Calculated properties

At the r²SCAN ΔSCF on r²SCAN+rVV10 geometries level, a C atom (in C4H8O; bonded to 2 H and 2 C; C-C 1.52 Å) of reacted butanal (inserted into a surface Si-O bond) on amorphous SiO2 with a surface OH density of 4.1 nm⁻² (adsorption density 0.69 nm⁻²) (remark: not checked against measurements; one small patch, and a learned potential made the glass; the surface is metastable, as it has a lower form; other products may be lower) shows a core-level C 1s binding-energy shift (relative to C bonded to 2 H and 2 C in gaseous butanal, 1.52 and 1.52 Å from its heavy neighbours) of -0.68 eV, an initial-state part of the C 1s shift (relative to C bonded to 2 H and 2 C in gaseous butanal, 1.52 and 1.52 Å from its heavy neighbours) of 0.17 eV and a final-state (screening) part of the C 1s shift (relative to C bonded to 2 H and 2 C in gaseous butanal, 1.52 and 1.52 Å from its heavy neighbours) of -0.85 eV.